Calculated properties

Task: estimate the r2SCAN+rVV10 result for an O vacancy near the a-HfO2/monolayer-WS2 interface (3.2 Å into the amorphous HfO2 from interface 1, total charge 0, reaction: among the atoms of the O vacancy + H2, a step that breaks Hf-H and forms Hf-H) (remark: one path at one site in one model; not checked against measurements).
Answer: ΔEFS vs. neutral site + H2(g) -1.80 eV

Task: estimate the HISS result for oxygen vacancy (V_O) in the vicinity of the HfO2/Si(001) interface (2.7 Å into the amorphous HfO2 from interface 1, the upper (001) face of Si against HfO2, total charge 0, reaction: the O vacancy + H2 → 2 H on its cations) (remark: one path at one site in one model; the H2 is bound to the site; not checked against measurements).
Answer: ΔEFS vs. neutral site + H2(g) -1.56 eV

Q: What does HSE give for an O-vacancy defect near the Al-doped HfO2/SiO2/Si(001) interfaces (0.8 Å into the amorphous SiO2 from interface 2, the first interface of SiO2 with HfO2, total charge 0, reaction: Si-Si + H2 → Si-H + H-Si) (remark: one path at one site in one model; an end point may not be fully relaxed; may include a change elsewhere in the stack; the path dips below its end; not checked against measurements)?
A: The ΔEFS vs. neutral site + H2(g) is 0.01 eV.